First-principles data

GGA-PBEsol run on Ru diffusion along the coincidence interface of Rh(111) with Al-terminated α-Al2O3(0001), matched at 3:1 surface cells, rotated by 30°, Al2O3 strained by -2.2% and -2.2% (remark: the same calculation in r2SCAN missed its lab check; an idealized interface; not relaxed in its magnetic state; the cell's two interfaces act on each other across the thin layer) finished: energy of the Ru–vacancy complex on Rh sites above the most stable Ru configuration there = 1.10 eV
r²SCAN run on Ru diffusion in bulk fcc Rh (remark: this method missed its lab check; not relaxed in its magnetic state) finished: energy of the Ru–vacancy complex on Rh sites above the most stable Ru configuration there = 1.79 eV